DFT results

We ran DFT-r2SCAN on the (311) surface of Li2O in Fm-3m (9.7 Å film) and found that its electron affinity is 1.3 eV.